Calculated properties

Within r2SCAN on HSE06 geometries, the scandium-sodium pair (Sc_Ti–Na_Sr) in antiferrodistortive SrTiO₃ (charge -1, spin 1/2, about C1 symmetry, nucleus: Na with 9 O at 2.52 to 2.89 Å, part of the defect, 2.74 Å from the atom with the most spin) (remark: this charge is never the stable one; some of the distortion may be the host's own) is found to have a ²³Na quadrupolar coupling constant CQ of 0.71 MHz and a Voronoi spin population of the atom of -0.002 electrons.